First-principles data

| Compound | System | Theory | Remark | Coadsorption energy of the two molecules before reaction (negative = bound) [eV] | net reaction energy including product desorption, relative to the separated reactants [eV] | Overall reaction energy at the most favorable site found, separated reactants to separated products [eV] | Reaction energy from the separated reactants to the adsorbed products, before desorption [eV] | E_des of both gaseous products [eV] |
|---|---|---|---|---|---|---|---|---|
| amorphous SiO2 surface with 4.1 OH nm⁻² | etch step (*O)SiF3 + HF(g) + H2O(g) → *OH + H2O(g) + SiF4(g) (HF breaking the last Si-O back bond, with H2O as the proton's relay; once the site has reacted with 2 HF), at a site where one Si atom starts bonded to F at 1.57, F at 1.57, F at 1.57, O at 1.59 Å, 1.45 nm² cell | RPBE//r2SCAN+rVV10 | not checked against measurements; one patch of a glass that a learned potential made; one site of one small amorphous model; the surface is metastable, as it has a lower form | -0.87 | -0.37 | -0.26 | -0.54 | 0.17 |